DFT results

Formula & Space group & Functional & Cell volume per atom [Å³ per atom] \\
\hline
LaYFe$_{2}$CSi$_{2}$ & Cm, #8 & PET-OMat-S (machine-learned potential) & 16.5 \\